Calculations on the recoil ejection of F from the surface of slab of Si(100)-(2×1) with each dimer atom capped by one H and HF subsequently added at an areal density of 2.5 nm⁻² (primary knock-on atom F in the topmost position, 1 F–Si bond to the slab, directed along the normal toward vacuum, 1.18 nm² cell, 0 K) with DFT (r2SCAN) (remark: Bader's method divides the host's own bonds unreliably) yield a mean Bader charge of the Si bonded to it (before the kick) of 2.13 e.